Computed values

With transition-state theory on r2SCAN+rVV10, we obtain for the reaction OH* + tBuCOOH → O2CtBu* + H2O (tBuCOOH = pivalic acid) on a-SiO2 slab with 4.1 surface OH per nm² (surface cell area 1.45 nm², p = 10 Pa) (remark: this method missed its lab check on sticking probabilities; one patch of a glass that a learned potential made; the saddle covers only part of the step; the slab has a lower form) an activation energy for reaction out of the adsorbed state from the Arrhenius equation at 250 °C of 1.19 eV, a log10 of the prefactor of the reaction from the adsorbed state in s⁻¹ at 250 °C of 12.5, a lg(k/s⁻¹) for the reaction starting from the adsorbed state, 250 °C of 1.0, a log10 of the reverse rate constant in s⁻¹ at 250 °C of 7.7 and a log10 of the reactive sticking probability at 250 °C of -5.9.